Relaxed structures from a DFT study of the aqueous cleavage of the Sn-N bond of Sn(OH)3-NHSn(OH)3 (a cluster model of the oxidised surface of a nitride of Sn) by HF2⁻; 3 further explicit waters

They can include metastable forms and fragments. Learned potentials proposed many of the starting structures.

An intermediate (2 F, 14 H, 1 N, 9 O and 2 Sn atoms, charge -1, singlet), relaxed in B3LYP-D4 in a continuum of water:
28
pbc="F F F"
O 0.503 -1.04 -1.522
Sn -1.48 -0.67 -0.63
O 1.481 -2.634 0.459
O -3.282 -0.19 0.186
N -0.493 0.16 1.101
Sn 1.351 1.359 1.066
O 2.268 -0.326 1.794
O -1.265 1.439 -1.394
O -1.28 -2.592 0.075
F 0.791 2.01 2.913
F 2.993 2.528 1.295
O 1.982 0.885 -0.862
O -2.277 -1.067 -2.451
O 0.245 2.866 0.15
H 0.955 -1.736 -0.971
H 0.515 -2.743 0.61
H -4.003 -0.382 -0.433
H -0.327 -0.626 1.737
H 3.234 -0.242 1.778
H -0.696 2.073 -0.824
H 1.914 1.656 -1.445
H -1.985 -2.795 0.709
H 1.118 -0.218 -1.374
H -0.939 1.504 -2.306
H 1.751 -1.84 0.987
H -1.624 -1.509 -3.016
H -1.189 0.746 1.574
H -0.262 3.386 0.793

The products' complex (2 F, 14 H, 1 N, 9 O and 2 Sn atoms, charge -1, singlet), relaxed in B3LYP-D4 in a continuum of water:
28
pbc="F F F"
O 0.798 -3.238 1.449
Sn 1.478 -1.451 0.718
O 3.035 -2.186 -0.394
O 2.573 -0.947 2.378
N 1.942 0.51 -0.212
Sn -1.982 1.836 -0.832
O -0.165 2.422 -0.121
O -3.687 1.086 -1.649
O 0.061 -1.609 -0.791
F -2.939 3.309 0.181
F -1.755 3.059 -2.438
O -2.161 0.497 0.726
O -0.1 -0.403 1.885
O -0.801 0.407 -2.018
H 1.13 -3.37 2.35
H 3.132 -3.139 -0.247
H -0.934 -0.047 1.386
H 2.159 0.394 -1.206
H 0.231 0.323 2.438
H -3.922 1.586 -2.445
H -0.667 -2.197 -0.536
H -0.253 2.787 0.773
H 1.161 1.199 -0.14
H 2.767 0.924 0.23
H 3.491 -1.233 2.253
H -0.469 -0.442 -1.505
H -2.85 -0.169 0.575
H -1.275 0.093 -2.805
